Calculated properties

r2SCANh, of the electrons alone, at long wavelengths gives YAlO3 (Pbcm) a refr. index of 1.942 and a Δn of 0.027. Measurements on YAlO3 (Pnma) find a refractive index of 1.95 (single crystal, at 370 nm, Ce-activated) and a size of the birefringence of 0.017 (single crystal, at 589 nm).